Calculated properties

r2SCAN+rVV10 gives the reaction Mo(CO)6 → Mo(CO)5* + CO at a full inhibitor layer of acetylacetone (enol) (bound by Hacac + OH* → C5H7O2* + H2O; 3.6 per nm²), less one molecule per cell, on non-crystalline Al2O3 with 7.2 surface OH groups per square nanometer (1.11 nm² of surface per supercell) (remark: one patch of a glass that a learned potential made; the slab has a lower form) a Mo–O distance between the reacting atoms in the transition state of 2.83 Å and a Mo–C distance between the reacting atoms in the transition state of 3.00 Å.
r2SCAN+rVV10 predicts that the reaction [C5H9O2]* + Mo(CO)6 → [C5H9O2]Mo(CO)5* + CO at a full inhibitor layer of pivalic acid (bound by tBuCOOH + OH* → C5H9O2* + H2O; 2.8 per nm²) on amorphous SiO2 with 4.1 OH per nm² (1.45 nm² cell) (remark: one patch of a glass that a learned potential made; the slab has a lower form) has a Mo–O distance between the reacting atoms in the transition state of 2.77 Å and a Mo–C distance between the reacting atoms in the transition state of 2.94 Å.
r2SCAN+rVV10 predicts that the reaction [C4H7O]* + Mo(NtBu)2(NMe2)2 → NMe2* + [C4H7O]Mo(NtBu)2(NMe2)* (Mo(NtBu)2(NMe2)2 = bis(tert-butylimido)bis(dimethylamido)molybdenum) at a full inhibitor layer of butanal (bound by butanal → C4H7O* + ½ H2; 5.6 per nm²), less one molecule per cell, on bare TiN(100) (1.78 nm² cell) (remark: an unconfirmed saddle) has a Mo–O distance between the reacting atoms in the transition state of 3.09 Å, a N–Ti distance between the reacting atoms in the transition state of 2.43 Å and a Mo–N distance between the reacting atoms in the transition state of 2.56 Å.
r2SCAN+rVV10 gives the reaction [C2H5O]* + Mo(NtBu)2(NMe2)2 → NMe2* + [C2H5O]Mo(NtBu)2(NMe2) (Mo(NtBu)2(NMe2)2 = bis(tert-butylimido)bis(dimethylamido)molybdenum) at a full inhibitor layer of ethanol (bound by EtOH → C2H5O* + ½ H2; 6.7 per nm²), less one molecule per cell, on bare W(110) (1.48 nm² cell) (remark: an inhibitor lifts off the surface, over an unknown barrier; an unconfirmed saddle; the reference layer relaxed to a lower form) a Mo–O distance between the reacting atoms in the transition state of 1.98 Å, a Mo–N distance between the reacting atoms in the transition state of 2.84 Å and a N–W distance between the reacting atoms in the transition state of 2.88 Å.
r2SCAN+rVV10 predicts that the reaction [C11H19O2]* + Mo(CO)6 → [C11H19O2]Mo(CO)5* + CO at a full inhibitor layer of 2,2,6,6-tetramethyl-3,5-heptanedione (enol) (bound by Hthd + NH2* → C11H19O2* + NH3; 1.7 per nm²) on amorphous Si3N4 film surface with NH2 and NH site densities of 4.3 and 4.3 nm⁻², respectively (1.16 nm² of surface per supercell) (remark: one patch of a glass that a learned potential made; the slab has a lower form) has a Mo–O distance between the reacting atoms in the transition state of 2.73 Å and a Mo–C distance between the reacting atoms in the transition state of 2.78 Å.
r2SCAN+rVV10 gives the reaction MoO2Cl2 → MoOCl2* + O* at a full inhibitor layer of pyridine (bound by pyridine → pyridine*; 2.5 per nm²) on clean (0001) facet of Ru (1.57 nm² of surface per supercell) a Mo–O distance between the reacting atoms in the transition state of 2.46 Å, a Mo–Ru distance between the reacting atoms in the transition state of 2.99 Å and an O–Ru distance between the reacting atoms in the transition state of 2.18 Å.
r2SCAN+rVV10 gives the reaction MoO2Cl2 → MoOCl2* + O* at a full inhibitor layer of (dimethylamino)trimethylsilane (bound by SiMe3(NMe2) → SiC5H14N* + ½ H2; 2.0 per nm²), less one molecule per cell, on clean (0001) facet of Co (1.47 nm² of surface per supercell) a Mo–O distance between the reacting atoms in the transition state of 3.01 Å, a Mo–Co distance between the reacting atoms in the transition state of 2.81 Å and an O–Co distance between the reacting atoms in the transition state of 1.90 Å.